Computed values

| Crystal | Space group | Case | Functional | Result |
|---|---|---|---|---|
| AgF6GaSn | P3 | +3% biaxial strain parallel to (0001), zero out-of-plane strain | r²SCAN | shortest distance from Ag to its first shell of neighbours 2.494 Å |
| NPdTi2 | R-3m | - | r²SCAN | energy of formation -1.26 eV per atom |